DFT results

Formula  Space group  Case  Theory  Remark  Result
ThCdNAs  R-3m  S_N, 1-in-8 replacement  r2SCAN  -  net spin moment of the cell 1 μB; largest spin moment on one atom 0.061 μB
RbYIn2Cl6  R3  neutral H_i, calculated in a cell of 30 atoms  SCAN+rVV10  -  net spin moment of the cell 1 μB; largest spin moment on one atom 0.254 μB
Cs3MgH5  I4/mcm  Bi_Mg, 1-in-4 replacement  vdW-DF2  -  net spin moment of the cell 1.002 μB; largest spin moment on one atom 0.238 μB
NiTeO2  R-3m  N_O, 1-in-16 replacement  HSE06  doubtful  net spin moment of the cell 2.664 μB
bridgmanite (magnesium metasilicate)  Pnma  H_O (4-fold site), 1-in-24 replacement  PBEsol  -  net spin moment of the cell 1 μB; largest spin moment on one atom 0.114 μB
Zn3V2O8  Cmce  Fe substituting for V, 1 in 4  optB86b-vdW  -  net spin moment of the cell 3 μB; largest spin moment on one atom 2.034 μB
beryllium oxide (BeO)  Pm-3n  neutral V_Be, calculated in a cell of 48 atoms  PBEsol+D3(BJ)  -  net spin moment of the cell 2 μB; largest spin moment on one atom 0.350 μB
CdZn7S7Se  P3m1  Br_Se, 1-in-4 replacement  PBEsol  doubtful: the moment doesn't fit the electron count, so bands are partly filled on this k-mesh  net spin moment of the cell 0.556 μB; largest spin moment on one atom 0.043 μB
K2TaNbO6  Imm2  neutral V_O (site 2 of 3), calculated in a cell of 30 atoms  r2SCAN  doubtful: the moment doesn't fit the electron count, so bands are partly filled on this k-mesh  net spin moment of the cell 1.026 μB; largest spin moment on one atom 0.116 μB
palladium tetrafluoride (PdF4)  I4_1md  Ir_Pd, 1-in-8 replacement  PBEsol  -  net spin moment of the cell 1 μB; largest spin moment on one atom 0.558 μB
Hg4Se3Te  Pmn2_1  neutral V_Hg (site 1 of 3), calculated in a cell of 32 atoms  r2SCAN  doubtful: the moment doesn't fit the electron count, so bands are partly filled on this k-mesh  net spin moment of the cell 1.154 μB; largest spin moment on one atom 0.062 μB
InAl3As4  P3m1  neutral V_Al (site 3 of 3), calculated in a cell of 32 atoms  LDA  doubtful: the moment doesn't fit the electron count, so bands are partly filled on this k-mesh  net spin moment of the cell 0.694 μB; largest spin moment on one atom 0.071 μB
LaAuS2  Pc  As substituting for S (next to 2 Au), 1 in 16  vdW-DF  -  net spin moment of the cell 1 μB; largest spin moment on one atom 0.610 μB
diaboleite (H4Pb2CuO4Cl2)  -  S_Cl (1-fold site), 1-in-4 replacement  r2SCAN  -  net spin moment of the cell 3 μB; largest spin moment on one atom 0.808 μB
RbK3Cu2As2  Pm  neutral V_As (8-fold site), calculated in a cell of 32 atoms  r2SCAN  -  net spin moment of the cell 1 μB; largest spin moment on one atom 0.052 μB
aluminate sodalite Cd4Al6O12Te  -  neutral V_Cd, calculated in a cell of 46 atoms  r2SCAN+rVV10  -  net spin moment of the cell 2 μB; largest spin moment on one atom 0.556 μB
Al2SSe2  I4_1md  Sb_S, 1-in-6 replacement  PBEsol+SOC  -  net spin moment of the cell 0.996 μB; largest spin moment on one atom 0.296 μB; largest orbital moment on one atom, in size 0.022 μB
HfZrSSe3  P2/m  neutral V_Se (site 3 of 3), calculated in a cell of 24 atoms  rVV10  doubtful: the moment doesn't fit the electron count, so bands are partly filled on this k-mesh  net spin moment of the cell 1.601 μB; largest spin moment on one atom 0.251 μB
K2NaRhF6  Fm-3m  Ru_Rh, 1-in-4 replacement  MGGAC  -  net spin moment of the cell 1 μB; largest spin moment on one atom 0.815 μB
Ti2Mo2S7Te  P3m1  Bi substituting for Ti (3-fold site), 1 in 8  rVV10  doubtful  net spin moment of the cell 1.327 μB
Ag4Cl3Br  I-42m  Se_Cl (site 2 of 2), 1-in-12 replacement  HSE06  doubtful  net spin moment of the cell 1 μB; largest spin moment on one atom 0.366 μB
CsCu3O2  P-3m1  Pt_Cu, 5.56% Pt doping  PBEsol  doubtful: the moment doesn't fit the electron count, so bands are partly filled on this k-mesh  net spin moment of the cell 0.534 μB; largest spin moment on one atom 0.146 μB
Pt4S4Se3Te  P3m1  Cr substituting for Pt (next to 6 Se), 1 in 12  HSE06  -  net spin moment of the cell 2.634 μB; largest spin moment on one atom 3.106 μB
Co3Ni3In2  Amm2  neutral In_Ni (site 1 of 2), calculated in a cell of 32 atoms  r2SCAN  doubtful  net spin moment of the cell 23.18 μB